Computed values

- Ir3Co4 (space group R3m), (11-20) surface, 5.2 Å film: GGA-PBEsol surface formation energy 2.98 J m-2
- B4Si4Ge4AsP3 (space group P-4): GGA-PBEsol E_form -0.06 eV atom⁻¹
- Ta2Nb2VN5 (space group P-6m2), neutral Nb vacancy, 40-atom cell: HSE near-Fermi-level density of states (DOS, window half-width ≈ 0.4 eV) 0.138 states/eV per atom
- Cu3AgGe2S6 (space group P1): HSE V/N 19.5 Å3/atom
- FrGaSSe (space group P-1), (100) surface, 11.1 Å slab: HSE calculated band gap 3.35 eV
- CsRbH2Br3Cl (space group C2): HSE V/N 33.2 Å3/atom
- Sn4S5Te3 (space group P3m1): r2SCAN+D3(BJ)+SOC near-Fermi-level density of states (DOS, window half-width ≈ 0.4 eV) 0.253 states/eV per atom
- PtNi2 (space group Cmcm), (001) surface, 9.2 Å slab: optB88-vdW (remark: doubtful: it includes the strain energy of another functional's geometry) surface formation energy 2.53 J m-2